First-principles data

| crystal | symmetry | case | method | calculated energy band gap [eV] |
|---|---|---|---|---|
| Sr₂CrTaO₆ | P4/mbm, no. 127 | ferromagnetic (100) sheets with alternating magnetization | PBEsol | 0.00 |